First-principles data

formula, symmetry, case, theory, remark, net magnetic moment [μB/atom]
Mn4Al4SiGe3, "I4mm, #107", -, r2SCAN, -, 0.71
Gd2Si2O7, "P21/c, #14", "(010) slab, slab thickness = 16.5 Å", HSE06, -, 1.27
IrCo2Ni2Al5 intermetallic, "P4mm, #99", "(110) slab, slab thickness = 8.2 Å", HSE06, -, 0.21
UV2O6 (uranium vanadium oxide), "C2/m, #12", -, mTASK, -, 0.44
MnGaAl2 intermetallic, "I4/mmm, #139", "(100) slab, slab thickness = 3.7 Å", SOGGA, -, 0.30
Cu2NiSiO5, "C2/m, #12", -, HSE06, -, 0.44
CaFeNiAs2 (calcium iron nickel arsenide), "I-4m2, #119", "(100) slab, slab thickness = 7.9 Å", PBEsol, not the ground state, 0.28
MnPt2O6 (manganese platinum oxide), "P-31m, #162", -, TASK, -, 0.33
Tl2ReCl6 (thallium rhenium chloride), "Fm-3m, #225", "(111) slab, slab thickness = 5.6 Å", HISS, not the ground state, 0.33
InZnVF6 (indium zinc vanadium fluoride), "P312, #149", "(11-20) slab, slab thickness = 8.0 Å", PBEsol, -, 0.22
Ca2FeN2 (calcium iron nitride), "C2/m, #12", "(001) slab, slab thickness = 16.9 Å", HSE06, not the ground state, 0.47
MgCoAs (magnesium cobalt arsenide), "Pnma, #62", "(110) slab, slab thickness = 5.0 Å", r2SCAN+rVV10, -, 0.46
In2MnTeO8, "Cmmm, #65", -, r2SCAN+rVV10, -, 0.25
MgCe2Cu2 intermetallic, "P4/mbm, #127", "(100) slab, slab thickness = 3.9 Å", HSE06, -, 0.43
VSn2Se6 (vanadium tin selenide), "C2/m, #12", "2D sheet, 1-layer", BEEF-vdW, -, 0.12
K2MnI6 (potassium manganese iodide), "Fm-3m, #225", -, r2SCAN+rVV10, -, 0.35